Relaxed structures from a DFT study of HBr adsorbed on bare tetragonal SrTiO3(001), TiO2-ended

They can include metastable forms and reference structures, such as a clean host or a free molecule. Learned potentials proposed many of the starting structures, and made any amorphous part.

A slab (BrHO64Sr16Ti24), relaxed in r2SCAN+rVV10 with the first 40 atoms held:
106
Lattice="11.0046 0 0 0 11.0046 0 0 0 25" pbc="T T F"
O 1.368 1.44 5.019
O 4.113 1.425 5.011
O 6.871 1.44 5.019
O 9.615 1.425 5.011
O 1.376 4.192 5.007
O 4.133 4.176 5
O 6.878 4.192 5.007
O 9.636 4.176 5
O 1.368 6.943 5.019
O 4.113 6.928 5.011
O 6.871 6.943 5.019
O 9.615 6.928 5.011
O 1.376 9.694 5.007
O 4.133 9.679 5
O 6.878 9.694 5.007
O 9.636 9.679 5
Ti 2.747 2.672 5.094
Ti 8.249 2.672 5.094
Ti 5.495 5.42 5.092
Ti 10.997 5.42 5.092
Ti 2.747 8.175 5.094
Ti 8.249 8.175 5.094
Ti 5.495 10.922 5.092
Ti 10.997 10.922 5.092
Sr -0.001 2.709 6.84
Sr 5.502 2.709 6.84
Sr 2.739 5.46 6.839
Sr 8.241 5.46 6.839
Sr -0.001 8.211 6.84
Sr 5.502 8.211 6.84
Sr 2.739 10.963 6.839
Sr 8.241 10.963 6.839
O 5.492 0.015 6.94
O 10.994 0.015 6.94
O 2.755 2.787 6.94
O 8.258 2.787 6.94
O 5.492 5.518 6.94
O 10.994 5.518 6.94
O 2.755 8.29 6.94
O 8.258 8.29 6.94
O 1.474 1.285 8.889
O 6.993 1.297 8.878
O 4.257 1.505 8.867
O 9.737 1.518 8.893
Ti 8.247 2.669 8.889
O 1.26 4.059 8.948
O 6.77 4.053 8.911
O 4.021 4.272 8.909
O 9.512 4.27 8.903
Ti 5.475 5.428 8.887
Ti 10.974 5.427 8.888
O 1.482 6.802 8.886
O 6.986 6.809 8.876
O 4.235 7.021 8.88
O 9.737 7.026 8.862
Ti 2.742 8.174 8.892
Ti 8.254 8.184 8.881
O 1.267 9.549 8.901
O 6.771 9.561 8.935
O 4.021 9.768 8.923
O 9.518 9.771 8.907
Ti 5.464 10.943 8.889
Ti 10.999 10.941 8.889
Ti 2.752 2.673 8.991
O 11.002 0.013 10.849
O 2.821 2.697 10.849
O 5.519 5.556 10.841
O 10.944 5.586 10.845
O 2.758 8.253 10.848
O 5.494 0.08 10.876
Sr 0 2.714 10.944
Sr 5.446 2.732 10.919
O 8.254 2.743 10.853
Sr 2.717 5.447 10.931
Sr 8.195 5.452 10.905
Sr 5.476 8.201 10.904
O 8.285 8.229 10.854
Sr 10.989 8.248 10.91
Sr 8.25 10.981 10.907
Sr 2.718 0.004 10.96
O 1.449 1.393 12.734
Ti 8.175 2.733 12.695
O 1.358 4.154 12.659
O 4.157 4.154 12.707
Ti 5.404 5.481 12.69
Ti 10.902 5.499 12.678
Ti 2.662 8.224 12.69
Ti 8.231 8.165 12.686
Ti 5.551 10.861 12.698
Ti 10.918 10.982 12.699
O 6.935 1.388 12.829
O 9.691 1.395 12.78
O 6.901 4.129 12.766
O 9.654 4.164 12.768
O 1.409 6.888 12.77
O 4.172 6.905 12.783
O 6.927 6.903 12.782
O 9.663 6.915 12.832
O 1.418 9.636 12.765
O 6.924 9.641 12.756
O 4.164 9.693 12.751
O 9.665 9.652 12.766
Ti 2.548 2.813 13.001
O 4.305 1.474 13.057
H 4.861 2.085 13.566
Br 2.66 2.984 15.429

A slab (BrHO64Sr16Ti24), relaxed in r2SCAN+rVV10 with the first 40 atoms held:
106
Lattice="11.0046 0 0 0 11.0046 0 0 0 25" pbc="T T F"
O 1.368 1.44 5.019
O 4.113 1.425 5.011
O 6.871 1.44 5.019
O 9.615 1.425 5.011
O 1.376 4.192 5.007
O 4.133 4.176 5
O 6.878 4.192 5.007
O 9.636 4.176 5
O 1.368 6.943 5.019
O 4.113 6.928 5.011
O 6.871 6.943 5.019
O 9.615 6.928 5.011
O 1.376 9.694 5.007
O 4.133 9.679 5
O 6.878 9.694 5.007
O 9.636 9.679 5
Ti 2.747 2.672 5.094
Ti 8.249 2.672 5.094
Ti 5.495 5.42 5.092
Ti 10.997 5.42 5.092
Ti 2.747 8.175 5.094
Ti 8.249 8.175 5.094
Ti 5.495 10.922 5.092
Ti 10.997 10.922 5.092
Sr -0.001 2.709 6.84
Sr 5.502 2.709 6.84
Sr 2.739 5.46 6.839
Sr 8.241 5.46 6.839
Sr -0.001 8.211 6.84
Sr 5.502 8.211 6.84
Sr 2.739 10.963 6.839
Sr 8.241 10.963 6.839
O 5.492 0.015 6.94
O 10.994 0.015 6.94
O 2.755 2.787 6.94
O 8.258 2.787 6.94
O 5.492 5.518 6.94
O 10.994 5.518 6.94
O 2.755 8.29 6.94
O 8.258 8.29 6.94
O 1.498 1.287 8.881
O 7.003 1.288 8.88
O 4.252 1.53 8.896
O 9.752 1.533 8.893
Ti 2.746 2.67 8.913
Ti 8.248 2.669 8.894
O 1.251 4.042 8.902
O 6.755 4.04 8.899
O 4.004 4.284 8.911
O 9.504 4.284 8.909
Ti 5.478 5.423 8.892
Ti 10.979 5.424 8.893
O 1.497 6.791 8.883
O 7.001 6.79 8.879
O 4.248 7.035 8.892
O 9.751 7.037 8.888
Ti 2.746 8.172 8.894
Ti 8.246 8.174 8.892
O 1.252 9.542 8.896
O 6.757 9.54 8.888
O 4.003 9.785 8.912
O 9.507 9.788 8.916
Ti 5.477 10.927 8.894
Ti 10.983 10.928 8.892
O 5.537 0.006 10.846
O 0.004 5.535 10.848
O 5.521 5.53 10.848
O 0.024 0.028 10.854
O 2.756 2.75 10.855
O 8.261 2.752 10.853
Sr 8.221 5.479 10.946
Sr 5.476 8.238 10.945
Sr 10.98 8.235 10.943
O 2.752 8.258 10.852
O 8.256 8.254 10.85
Sr 8.221 10.983 10.949
Sr 5.468 2.733 10.958
Sr 10.984 2.733 10.954
Sr 2.719 5.471 10.954
Sr 2.721 10.99 10.958
O 4.175 1.354 12.745
Ti 2.657 2.741 12.739
Ti 8.177 2.742 12.697
Ti 5.431 5.504 12.69
Ti 10.922 5.502 12.692
Ti 2.675 8.244 12.696
Ti 8.173 8.243 12.695
Ti 5.426 10.998 12.691
Ti 10.923 10.99 12.695
O 1.42 1.39 12.816
O 6.923 1.386 12.795
O 9.675 1.365 12.794
O 1.426 4.134 12.752
O 4.197 4.132 12.776
O 6.939 4.133 12.783
O 9.69 4.123 12.777
O 1.419 6.889 12.793
O 4.169 6.872 12.787
O 6.922 6.887 12.792
O 9.67 6.871 12.791
O 1.435 9.639 12.79
O 4.189 9.622 12.773
O 6.942 9.631 12.787
O 9.69 9.622 12.769
Br 3.234 3.089 15.542
H 2.294 2.295 16.258

A slab (BrHO64Sr16Ti24), relaxed in r2SCAN+rVV10 with the first 40 atoms held:
106
Lattice="11.0046 0 0 0 11.0046 0 0 0 25" pbc="T T F"
O 1.368 1.44 5.019
O 4.113 1.425 5.011
O 6.871 1.44 5.019
O 9.615 1.425 5.011
O 1.376 4.192 5.007
O 4.133 4.176 5
O 6.878 4.192 5.007
O 9.636 4.176 5
O 1.368 6.943 5.019
O 4.113 6.928 5.011
O 6.871 6.943 5.019
O 9.615 6.928 5.011
O 1.376 9.694 5.007
O 4.133 9.679 5
O 6.878 9.694 5.007
O 9.636 9.679 5
Ti 2.747 2.672 5.094
Ti 8.249 2.672 5.094
Ti 5.495 5.42 5.092
Ti 10.997 5.42 5.092
Ti 2.747 8.175 5.094
Ti 8.249 8.175 5.094
Ti 5.495 10.922 5.092
Ti 10.997 10.922 5.092
Sr -0.001 2.709 6.84
Sr 5.502 2.709 6.84
Sr 2.739 5.46 6.839
Sr 8.241 5.46 6.839
Sr -0.001 8.211 6.84
Sr 5.502 8.211 6.84
Sr 2.739 10.963 6.839
Sr 8.241 10.963 6.839
O 5.492 0.015 6.94
O 10.994 0.015 6.94
O 2.755 2.787 6.94
O 8.258 2.787 6.94
O 5.492 5.518 6.94
O 10.994 5.518 6.94
O 2.755 8.29 6.94
O 8.258 8.29 6.94
O 1.476 1.282 8.936
O 6.993 1.297 8.887
O 4.254 1.504 8.891
O 9.738 1.52 8.901
Ti 8.25 2.681 8.889
O 1.254 4.045 8.898
O 6.766 4.05 8.893
O 4.021 4.281 8.888
O 9.51 4.272 8.902
Ti 5.479 5.429 8.886
Ti 10.982 5.43 8.89
O 1.494 6.789 8.894
O 6.99 6.8 8.916
O 4.247 7.025 8.9
O 9.741 7.023 8.892
Ti 2.747 8.176 8.894
Ti 8.245 8.2 8.882
O 1.257 9.539 8.893
O 6.769 9.546 8.89
O 4.013 9.767 8.908
O 9.507 9.773 8.877
Ti 10.989 10.933 8.886
Ti 5.459 10.952 8.886
Ti 2.741 2.694 8.992
O 2.821 2.799 10.845
O -0.001 5.518 10.845
O 2.758 8.257 10.848
O 5.532 10.994 10.844
Sr 2.72 0.007 10.944
Sr 8.204 0.006 10.899
Sr 0 2.74 10.94
Sr 5.446 2.733 10.914
O 8.25 2.764 10.852
O 5.494 5.466 10.874
Sr 8.25 5.484 10.913
Sr 10.992 8.223 10.914
Sr 5.477 8.281 10.9
O 8.285 8.284 10.854
O 10.951 10.951 10.851
Sr 2.724 5.449 10.955
Ti 5.403 0.009 12.692
O 4.145 1.332 12.72
O 1.351 1.352 12.673
Ti 8.17 2.752 12.695
O 1.458 4.113 12.724
Ti 10.916 5.504 12.695
Ti 5.553 5.643 12.7
Ti 2.659 8.258 12.691
Ti 8.234 8.33 12.686
Ti 10.904 10.995 12.684
O 9.641 1.319 12.777
O 6.892 1.391 12.78
O 6.952 4.132 12.819
O 9.71 4.088 12.767
O 4.149 6.799 12.767
O 9.651 6.832 12.771
O 1.41 6.876 12.767
O 6.909 6.883 12.766
O 1.428 9.624 12.773
O 4.196 9.588 12.766
O 6.949 9.62 12.779
O 9.684 9.568 12.825
Ti 2.549 2.678 13.002
O 4.32 4.013 13.037
H 4.872 3.402 13.547
Br 2.658 2.545 15.432

A slab (BrHO64Sr16Ti24), relaxed in r2SCAN+rVV10 with the first 40 atoms held:
106
Lattice="11.0046 0 0 0 11.0046 0 0 0 25" pbc="T T F"
O 1.368 1.44 5.019
O 4.113 1.425 5.011
O 6.871 1.44 5.019
O 9.615 1.425 5.011
O 1.376 4.192 5.007
O 4.133 4.176 5
O 6.878 4.192 5.007
O 9.636 4.176 5
O 1.368 6.943 5.019
O 4.113 6.928 5.011
O 6.871 6.943 5.019
O 9.615 6.928 5.011
O 1.376 9.694 5.007
O 4.133 9.679 5
O 6.878 9.694 5.007
O 9.636 9.679 5
Ti 2.747 2.672 5.094
Ti 8.249 2.672 5.094
Ti 5.495 5.42 5.092
Ti 10.997 5.42 5.092
Ti 2.747 8.175 5.094
Ti 8.249 8.175 5.094
Ti 5.495 10.922 5.092
Ti 10.997 10.922 5.092
Sr -0.001 2.709 6.84
Sr 5.502 2.709 6.84
Sr 2.739 5.46 6.839
Sr 8.241 5.46 6.839
Sr -0.001 8.211 6.84
Sr 5.502 8.211 6.84
Sr 2.739 10.963 6.839
Sr 8.241 10.963 6.839
O 5.492 0.015 6.94
O 10.994 0.015 6.94
O 2.755 2.787 6.94
O 8.258 2.787 6.94
O 5.492 5.518 6.94
O 10.994 5.518 6.94
O 2.755 8.29 6.94
O 8.258 8.29 6.94
O 1.487 1.293 8.88
O 6.994 1.298 8.879
O 4.237 1.519 8.894
O 9.742 1.525 8.923
Ti 2.74 2.672 8.889
Ti 8.245 2.69 8.882
O 1.26 4.038 8.892
O 6.767 4.04 8.864
O 4.015 4.265 8.915
O 9.515 4.274 8.904
Ti 5.474 5.429 8.886
Ti 11 5.44 8.888
O 1.481 6.78 8.891
O 6.998 6.795 8.882
O 4.249 7.006 8.941
O 9.747 7.03 8.908
Ti 8.25 8.176 8.894
O 6.766 9.549 8.896
O 1.247 9.553 8.877
O 4.017 9.778 8.903
O 9.507 9.786 8.913
Ti 5.48 10.926 8.886
Ti 10.982 10.925 8.886
Ti 2.742 8.188 8.991
O 5.532 0.036 10.841
O 0.007 5.503 10.85
O 5.581 5.46 10.85
O 2.701 8.322 10.846
O 8.255 8.267 10.849
O 0.058 0.003 10.871
Sr 5.466 2.703 10.902
O 2.742 2.752 10.852
O 8.228 2.791 10.853
Sr 10.986 2.755 10.913
Sr 2.724 5.495 10.938
Sr 8.248 5.49 10.913
Sr 5.461 8.229 10.94
Sr 2.728 10.943 10.919
Sr 8.197 10.972 10.905
Sr 0.023 8.221 10.953
Ti 10.865 0.043 12.697
Ti 2.667 2.742 12.696
Ti 8.17 2.728 12.686
Ti 5.507 5.399 12.68
Ti 10.919 5.482 12.698
O 4.156 6.838 12.671
O 1.405 6.941 12.73
Ti 8.168 8.234 12.691
O 4.188 9.627 12.709
Ti 5.412 10.977 12.69
O 1.391 1.424 12.822
O 4.145 1.353 12.78
O 6.906 1.425 12.777
O 9.631 1.394 12.763
O 4.206 4.117 12.766
O 9.694 4.126 12.769
O 1.45 4.168 12.778
O 6.948 4.172 12.83
O 6.899 6.915 12.774
O 9.662 6.872 12.766
O 9.729 9.63 12.757
O 6.954 9.662 12.776
Ti 2.822 8.042 13.002
O 1.5 9.805 13.038
H 2.101 10.365 13.552
Br 2.973 8.157 15.431

A slab (BrHO64Sr16Ti24), relaxed in r2SCAN+rVV10 with the first 40 atoms held:
106
Lattice="11.0046 0 0 0 11.0046 0 0 0 25" pbc="T T F"
O 1.368 1.44 5.019
O 4.113 1.425 5.011
O 6.871 1.44 5.019
O 9.615 1.425 5.011
O 1.376 4.192 5.007
O 4.133 4.176 5
O 6.878 4.192 5.007
O 9.636 4.176 5
O 1.368 6.943 5.019
O 4.113 6.928 5.011
O 6.871 6.943 5.019
O 9.615 6.928 5.011
O 1.376 9.694 5.007
O 4.133 9.679 5
O 6.878 9.694 5.007
O 9.636 9.679 5
Ti 2.747 2.672 5.094
Ti 8.249 2.672 5.094
Ti 5.495 5.42 5.092
Ti 10.997 5.42 5.092
Ti 2.747 8.175 5.094
Ti 8.249 8.175 5.094
Ti 5.495 10.922 5.092
Ti 10.997 10.922 5.092
Sr -0.001 2.709 6.84
Sr 5.502 2.709 6.84
Sr 2.739 5.46 6.839
Sr 8.241 5.46 6.839
Sr -0.001 8.211 6.84
Sr 5.502 8.211 6.84
Sr 2.739 10.963 6.839
Sr 8.241 10.963 6.839
O 5.492 0.015 6.94
O 10.994 0.015 6.94
O 2.755 2.787 6.94
O 8.258 2.787 6.94
O 5.492 5.518 6.94
O 10.994 5.518 6.94
O 2.755 8.29 6.94
O 8.258 8.29 6.94
O 6.989 6.805 8.847
O 1.475 1.277 8.856
O 6.993 1.299 8.874
O 4.25 1.496 8.894
O 9.74 1.511 8.904
Ti 8.252 2.678 8.893
O 1.264 4.054 8.903
O 6.775 4.056 8.905
O 9.52 4.263 8.907
Ti 5.483 5.436 8.887
Ti 10.975 5.436 8.889
O 1.481 6.8 8.88
O 4.231 7.016 8.888
O 9.736 7.016 8.891
Ti 2.738 8.181 8.888
Ti 8.229 8.195 8.88
O 1.268 9.546 8.894
O 6.784 9.554 8.89
O 4.024 9.76 8.924
O 9.531 9.766 8.946
Ti 10.997 10.947 8.887
Ti 5.46 10.963 8.886
Ti 2.724 2.687 8.99
O 4.032 4.263 8.954
O 5.545 0.006 10.845
O 2.701 2.676 10.847
O 8.258 2.744 10.848
O 0.001 5.531 10.846
O 5.569 5.596 10.844
O 0.068 0.039 10.874
Sr 2.724 0.019 10.921
Sr 5.45 2.74 10.929
Sr 2.714 5.473 10.936
Sr 8.236 5.481 10.906
O 8.223 8.217 10.853
Sr 10.979 8.223 10.902
O 2.738 8.252 10.852
Sr 5.456 8.284 10.9
Sr 8.196 10.999 10.907
Sr 0.019 2.747 10.964
O 4.17 4.147 12.649
Ti 5.407 0.018 12.693
O 4.169 1.36 12.727
Ti 8.16 2.76 12.69
O 1.416 4.074 12.719
Ti 10.908 5.513 12.696
Ti 5.499 5.601 12.675
Ti 2.66 8.245 12.695
Ti 8.166 8.267 12.686
O 9.652 9.592 12.743
Ti 10.867 10.956 12.698
O 6.94 1.365 12.786
O 9.71 1.358 12.768
O 6.91 4.113 12.754
O 9.677 4.118 12.76
O 1.429 6.85 12.78
O 4.18 6.87 12.783
O 6.923 6.853 12.835
O 9.67 6.861 12.778
O 1.41 9.599 12.819
O 4.167 9.634 12.76
O 6.925 9.601 12.776
Ti 2.824 2.957 13.005
O 1.485 1.22 13.057
H 2.089 0.652 13.559
Br 2.979 2.893 15.433

A slab (BrHO64Sr16Ti24), relaxed in r2SCAN+rVV10 with the first 40 atoms held:
106
Lattice="11.0046 0 0 0 11.0046 0 0 0 25" pbc="T T F"
O 1.368 1.44 5.019
O 4.113 1.425 5.011
O 6.871 1.44 5.019
O 9.615 1.425 5.011
O 1.376 4.192 5.007
O 4.133 4.176 5
O 6.878 4.192 5.007
O 9.636 4.176 5
O 1.368 6.943 5.019
O 4.113 6.928 5.011
O 6.871 6.943 5.019
O 9.615 6.928 5.011
O 1.376 9.694 5.007
O 4.133 9.679 5
O 6.878 9.694 5.007
O 9.636 9.679 5
Ti 2.747 2.672 5.094
Ti 8.249 2.672 5.094
Ti 5.495 5.42 5.092
Ti 10.997 5.42 5.092
Ti 2.747 8.175 5.094
Ti 8.249 8.175 5.094
Ti 5.495 10.922 5.092
Ti 10.997 10.922 5.092
Sr -0.001 2.709 6.84
Sr 5.502 2.709 6.84
Sr 2.739 5.46 6.839
Sr 8.241 5.46 6.839
Sr -0.001 8.211 6.84
Sr 5.502 8.211 6.84
Sr 2.739 10.963 6.839
Sr 8.241 10.963 6.839
O 5.492 0.015 6.94
O 10.994 0.015 6.94
O 2.755 2.787 6.94
O 8.258 2.787 6.94
O 5.492 5.518 6.94
O 10.994 5.518 6.94
O 2.755 8.29 6.94
O 8.258 8.29 6.94
O 1.482 1.299 8.882
O 6.999 1.302 8.877
O 4.223 1.52 8.902
O 9.747 1.514 8.935
Ti 2.734 2.682 8.886
Ti 8.254 2.673 8.889
O 6.761 4.046 8.886
O 1.263 4.051 8.885
O 4.011 4.274 8.905
O 9.518 4.271 8.896
Ti 5.488 5.418 8.89
Ti 10.977 5.444 8.883
O 1.485 6.8 8.89
O 6.987 6.79 8.875
O 4.224 7.022 8.949
O 9.744 7.017 8.888
Ti 2.754 8.193 8.895
Ti 8.222 8.19 8.891
O 1.257 9.548 8.855
O 6.782 9.531 8.889
O 4 9.757 8.909
O 9.524 9.774 8.934
Ti 10.992 10.92 8.896
Ti 5.479 10.941 8.97
O 5.527 0.011 10.814
O 2.722 2.78 10.848
O 8.257 2.806 10.841
O 0.017 5.515 10.85
O 8.267 8.229 10.844
Sr 5.468 2.669 10.935
Sr 10.988 2.75 10.92
Sr 2.718 5.461 10.903
O 5.535 5.503 10.853
Sr 8.236 5.492 10.915
Sr 10.96 8.21 10.889
O 2.649 8.337 10.881
O 0.122 10.961 10.887
Sr 2.793 11.002 10.913
Sr 8.16 10.971 10.936
Sr 5.494 8.289 10.956
Ti 10.881 0.028 12.707
O 4.14 1.37 12.709
O 6.916 1.426 12.709
O 9.643 1.366 12.736
Ti 8.168 2.731 12.677
Ti 2.663 2.757 12.698
Ti 5.494 5.423 12.677
Ti 10.905 5.493 12.698
O 4.126 6.886 12.738
Ti 2.776 8.122 12.71
Ti 8.156 8.242 12.697
O 4.153 9.644 12.718
O 6.956 9.632 12.719
O 1.409 1.407 12.822
O 4.192 4.136 12.772
O 9.694 4.115 12.771
O 1.448 4.171 12.785
O 6.929 4.167 12.79
O 6.888 6.904 12.783
O 9.649 6.851 12.77
O 1.373 6.973 12.788
O 9.748 9.606 12.755
Ti 5.381 0 12.985
O 1.535 9.776 13.238
H 2.168 10.416 13.6
Br 5.5 0.015 15.407
